Computed values

Li on Al's site in α-Al2O3 (space group R-3c) (net spin 1 μB at charge +1 and 0 μB at charge 0) was studied in DD-r2SCAN, where its mass-weighted lattice relaxation ΔQ between the +1 and 0 charge states equals 1.65 amu^½ Å and its maximum displacement of any atom between the q = +1 and q = 0 geometries equals 0.16 Å.